formula  symmetry  case  method  remark  result
V5Ru6Zn  Cmmm, orthorhombic  -  SG4  -  theoretical band gap E_g 0.0 eV
BaZn2Sb2  Pnma, orthorhombic  (010) face, d_slab = 4.5 Å  GGA-PBEsol  -  E_surf 0.5 J m-2
Zr3NiCu2Al3  P31m, trigonal  neutral Cu interstitial (Cu(i)), 27-atom supercell, elemental reference states  r2SCAN+SOC  -  E_form 2.7 eV
SnCoGe  F-43m, cubic  -  HSEsol  -  theoretical band gap E_g 0.0 eV
Sc5ZrAu4  P4/mmm, tetragonal  -  r²SCAN  -  theoretical band gap E_g 0.0 eV
SrLaPt2As2  P-3m1, trigonal  (11-20) face, d_slab = 4.3 Å  AM05  -  density of states N(E) averaged over approximately E_F ± 0.2 eV 0.358 states/eV per atom
Nb3S4  P-3m1  Zr substituting for Nb (site 1 of 2), 1 in 12  PET-OMat-S (machine-learned potential)  doubtful: it includes the strain energy of another functional's geometry  substitution energy -1.4 eV
Pt11In5  P2/m, monoclinic  neutral missing Pt atom (VPt) (site 3 of 7), calculated in a cell of 32 atoms  r²SCAN  -  density of states N(E) averaged over approximately E_F ± 0.4 eV 0.403 states/eV per atom